At the HSE06 with spin–orbit coupling level, p-type carriers in bismuth selenoiodide (BiSeI) in Pnma shows a Seebeck coefficient α for a doping density of 1e+18/cm³ at 600 K of 699 μV/K, a Seebeck coefficient α for a doping density of 1e+19/cm³ at 600 K of 501 μV/K, a Seebeck coefficient α for a doping density of 1e+20/cm³ at 600 K of 305 μV/K and a Seebeck coefficient α for a doping density of 1e+21/cm³ at 600 K of 131 μV/K.
According to r2SCAN with spin–orbit coupling, electron transport in Ba₂CaSnTe₄ in P2/m has a maximum power factor per unit relaxation time (PF/τ) at 300 K of 11 ×10¹⁰ W/(m K² s), a maximum power factor per unit relaxation time (PF/τ) at 600 K of 31 ×10¹⁰ W/(m K² s) and a maximum power factor per unit relaxation time (PF/τ) at 900 K of 58 ×10¹⁰ W/(m K² s).
According to HSE06, Eu(SO4)(OH) in P21/c has an optical dielectric constant of 3.05, a RI of 1.75, a birefringence Δn of 0.020, a sub-bandgap reflectance of 0.074 and an electronic polarizability α_e of 8.67 Å³ per formula unit.
At the r2SCAN level, MgScGaO4 in Imma (at 300 K) shows a 50% thermal conductivity accumulation frequency of 83 1/cm and a 90% thermal conductivity accumulation frequency of 223 1/cm.
At the r2SCAN level, TaRh₂ in Pnma (T/K = 300) shows a 100 × F_cubic/F_harmonic at classical thermal displacements of 15, a percentage contribution of four-phonon processes to the scattering of heat-carrying phonons of 6 and a percent of lattice heat conduction due to interband phonon tunneling of 6.
At the r2SCAN level, KY₃F₁₀ in Fm3̄m shows a phonon free energy at 50 K of 47 meV atom⁻¹, a phonon free energy at 100 K of 45 meV atom⁻¹, a phonon free energy at 200 K of 32 meV atom⁻¹, a phonon free energy at 298 K of 10 meV atom⁻¹, a phonon free energy at 600 K of -96 meV atom⁻¹ and a phonon free energy at 1000 K of -295 meV atom⁻¹.
At the r2SCAN+rVV10 level, MgC2S2O6F6 in R-3 shows a phonon cut-off frequency ν_max of 1330 1/cm, a highest long-wavelength LO phonon frequency ω_LO of 1330 1/cm, an average phonon frequency ⟨ω⟩ of 532 1/cm, a Debye characteristic temperature from the first moment of the phonon spectrum of 1020 K, a largest phonon band gap of 261 1/cm and a vibrational zero-point energy of 98.8 meV atom⁻¹.
At the r2SCAN and HSE06 level, BaAuF4 in I4/mcm shows a highest infrared-active longitudinal optical mode frequency of 475 1/cm.